Calculated properties

compound & symmetry & system & method & remark & energy relative to the most stable terrace site [eV] \\
\hline
Cu & #225 & adsorbed F* on the (111) facet, stepped (557) surface, unreconstructed, close-packed {100}-faceted steps, 12.4 Å terraces, F adsorbed every 7.6 Å along the step, coordinated to 2 step-edge Cu & r²SCAN+rVV10 on rescaled PBEsol geometries & not checked against measurements & -0.36 \\